one W solute atom at a top-plane substitutional site of the Rh(211) stepped surface was studied in rev-vdW-DF2, where its vertical position of W above the clean surface's outermost atoms equals -0.08 Å, its W off-centering distance equals 0.09 Å, its nearest W–Rh separation equals 2.49 Å, its q_Bader(W) equals 0.86 e and its Δr_max (host atoms) equals 0.13 Å.
Within rev-vdW-DF2, substitutional W at a site 2.3 Å below the Pd(111) surface is found to have a vertical position of W above the clean surface's outermost atoms of -2.21 Å, a W off-centering distance of 0.05 Å, a nearest W–Pd separation of 2.69 Å, a q_Bader(W) of 1.22 e and a Δr_max (host atoms) of 0.05 Å.